ilmenite CdO3Sn (R-3, No. 148), -1.5% [11-20] uniaxial strain by DFT-r2SCAN (remark: without LO-TO splitting) -> top zone-centre optical mode 627 cm⁻¹
cubic YRhTe (yttrium rhodium telluride) (F-43m, No. 216), biaxial ε∥ = -0.8%, (111) plane by DFT-PBEsol -> average volume per atom 22.2 A^3/atom